Computed values

r2SCAN+U predicts that FrPu2Cl6 (space group C2/m) has a magnitude of the Pu spin magnetic moment with spin-orbit coupling of 4.96 Bohr magnetons and a spin contribution to the total magnetic moment with SOC of 10.72 μB per formula unit.
DFT-r2SCAN gives PuP2IO8 (space group C2/m) a magnitude of the Pu spin magnetic moment with spin-orbit coupling of 3.37 Bohr magnetons, a magnitude of the I spin magnetic moment with spin-orbit coupling of 0.13 Bohr magnetons and a spin contribution to the total magnetic moment with SOC of 0.84 μB per formula unit.
r2SCAN+U gives Sr4NiSb3O12 (space group Im-3m) a magnitude of the Ni spin magnetic moment with spin-orbit coupling of 1.68 Bohr magnetons and a spin contribution to the total magnetic moment with SOC of 1.59 μB per formula unit.
r2SCAN+U+rVV10 gives RbMnSn2Br8 (space group P-1) a magnitude of the Mn spin magnetic moment with spin-orbit coupling of 4.35 Bohr magnetons.
r2SCAN+rVV10 gives K2PuO2Cl4 (space group C2/m) a magnitude of the Pu spin magnetic moment with spin-orbit coupling of 1.49 Bohr magnetons and a spin contribution to the total magnetic moment with SOC of 1.87 μB per formula unit.
DFT-r2SCAN gives Sc3CoRu2Sn3 (space group P-62m) a magnitude of the Co spin magnetic moment with spin-orbit coupling of 0.97 Bohr magnetons and a spin contribution to the total magnetic moment with SOC of 1.12 μB per formula unit.
r2SCAN+U predicts that ZnMnSnF6 (space group P-31c) has a magnitude of the Mn spin magnetic moment with spin-orbit coupling of 4.27 Bohr magnetons and a spin contribution to the total magnetic moment with SOC of 5.00 μB per formula unit.
r2SCAN+rVV10 gives Tl2MnGeSe4 (space group I-42m) a magnitude of the Mn spin magnetic moment with spin-orbit coupling of 4.30 Bohr magnetons.
r2SCAN+rVV10 gives Cr2PaSe6 (space group C2/m) a magnitude of the Cr spin magnetic moment with spin-orbit coupling of 2.83 Bohr magnetons and a spin contribution to the total magnetic moment with SOC of 5.55 μB per formula unit.
DFT-r2SCAN gives MnIr6Ga5 (space group Immm) a magnitude of the Mn spin magnetic moment with spin-orbit coupling of 3.90 Bohr magnetons and a magnitude of the Ir spin magnetic moment with spin-orbit coupling of 0.11 Bohr magnetons.
DFT-r2SCAN gives Cr2CoIr (space group P4/mmm) a magnitude of the Co spin magnetic moment with spin-orbit coupling of 1.21 Bohr magnetons and a spin contribution to the total magnetic moment with SOC of 1.03 μB per formula unit.
DFT-r2SCAN gives LaCeOs2As2O2 (space group P4mm) a magnitude of the Ce spin magnetic moment with spin-orbit coupling of 0.72 Bohr magnetons.
DFT-r2SCAN predicts that FeRuIrGe (space group F-43m) has a magnitude of the Fe spin magnetic moment with spin-orbit coupling of 3.33 Bohr magnetons, a magnitude of the Ru spin magnetic moment with spin-orbit coupling of 0.77 Bohr magnetons, a magnitude of the Ir spin magnetic moment with spin-orbit coupling of 0.46 Bohr magnetons and a spin contribution to the total magnetic moment with SOC of 4.59 μB per formula unit.
r2SCAN+U+rVV10 gives Tl2SrCrCl6 (space group P-1) a magnitude of the Cr spin magnetic moment with spin-orbit coupling of 3.44 Bohr magnetons and a spin contribution to the total magnetic moment with SOC of 4.00 μB per formula unit.
r2SCAN+U predicts that Be3Mn4Si3O12Te (space group P-43n) has a magnitude of the Mn spin magnetic moment with spin-orbit coupling of 4.12 Bohr magnetons.
r2SCAN+rVV10 predicts that Tl3USe3 (space group P2_1/m) has a magnitude of the U spin magnetic moment with spin-orbit coupling of 2.34 Bohr magnetons and a spin contribution to the total magnetic moment with SOC of 2.58 μB per formula unit.
DFT-r2SCAN gives Mn3Ni12Sn (space group P4/mmm) a magnitude of the Mn spin magnetic moment with spin-orbit coupling of 3.56 Bohr magnetons and a spin contribution to the total magnetic moment with SOC of 17.68 μB per formula unit.
r2SCAN+rVV10 predicts that KIn2PuBr6 (space group R3) has a magnitude of the Pu spin magnetic moment with spin-orbit coupling of 4.63 Bohr magnetons and a spin contribution to the total magnetic moment with SOC of 4.86 μB per formula unit.
r2SCAN+U gives KU(PO4)2 (space group R-3) a magnitude of the U spin magnetic moment with spin-orbit coupling of 0.85 Bohr magnetons and a spin contribution to the total magnetic moment with SOC of 0.94 μB per formula unit.
r2SCAN+U+rVV10 predicts that RbTl2WCl8 (space group P2/m) has a magnitude of the W spin magnetic moment with spin-orbit coupling of 0.68 Bohr magnetons.
DFT-r2SCAN predicts that NaNpF6 (space group Fm-3m) has a magnitude of the Np spin magnetic moment with spin-orbit coupling of 1.65 Bohr magnetons and a spin contribution to the total magnetic moment with SOC of 1.88 μB per formula unit.
DFT-r2SCAN predicts that Chevrel-phase PuMo6Se8 has a magnitude of the Pu spin magnetic moment with spin-orbit coupling of 4.73 Bohr magnetons.
r2SCAN+U predicts that MnSbO4 (space group Pbcn) has a magnitude of the Mn spin magnetic moment with spin-orbit coupling of 3.39 Bohr magnetons and a spin contribution to the total magnetic moment with SOC of 4.00 μB per formula unit.
DFT-r2SCAN predicts that Rh4PdPt8 (space group C2/m) has a magnitude of the Rh spin magnetic moment with spin-orbit coupling of 0.81 Bohr magnetons, a magnitude of the Pd spin magnetic moment with spin-orbit coupling of 0.25 Bohr magnetons, a magnitude of the Pt spin magnetic moment with spin-orbit coupling of 0.29 Bohr magnetons and a spin contribution to the total magnetic moment with SOC of 5.62 μB per formula unit.
DFT-r2SCAN predicts that Ta2MnAl3 (space group P63/mmc) has a magnitude of the Mn spin magnetic moment with spin-orbit coupling of 2.96 Bohr magnetons.
DFT-r2SCAN predicts that Hf2Ti2Nb3 (space group R-3m) has a magnitude of the Ti spin magnetic moment with spin-orbit coupling of 1.09 Bohr magnetons.
r2SCAN+rVV10 predicts that MnSeI (space group Pmmn) has a magnitude of the Mn spin magnetic moment with spin-orbit coupling of 3.97 Bohr magnetons and a spin contribution to the total magnetic moment with SOC of 4.01 μB per formula unit.
r2SCAN+rVV10 predicts that TlAcMnSe3 (space group P2_1/m) has a magnitude of the Mn spin magnetic moment with spin-orbit coupling of 4.15 Bohr magnetons.
DFT-r2SCAN gives La5Re2O12 (space group C2/m) a magnitude of the Re spin magnetic moment with spin-orbit coupling of 0.50 Bohr magnetons.
r2SCAN+rVV10 gives K3PbNp3S8 (space group R-3m) a magnitude of the Np spin magnetic moment with spin-orbit coupling of 3.04 Bohr magnetons and a spin contribution to the total magnetic moment with SOC of 9.59 μB per formula unit.
DFT-r2SCAN gives La2CoIr3Ge4 (space group P-4m2) a magnitude of the Co spin magnetic moment with spin-orbit coupling of 1.30 Bohr magnetons.
r2SCAN+U+rVV10 predicts that Rb2KCrI6 (space group R-3) has a magnitude of the Cr spin magnetic moment with spin-orbit coupling of 3.20 Bohr magnetons and a spin contribution to the total magnetic moment with SOC of 3.03 μB per formula unit.